[r2SCAN] V4FeGaC2 (P-6m2): Fermi-level density of states = 0.47 per eV per atom
[r2SCAN] Ac2Ni2In (No. 65): Fermi-level density of states = 0.66 per eV per atom